We ran PBEsol on Zr3Cu2 (I4/mmm) and found that its density of states within about 0.2 eV of the Fermi level is 0.746 states/eV per atom, its shear modulus (Hill average) is 47.99 GPa, its Young's modulus (Hill average) is 126.7 GPa, its elastic constant C11 is 167.7 GPa, its elastic constant C12 is 77.14 GPa and its elastic constant C13 is 102.3 GPa.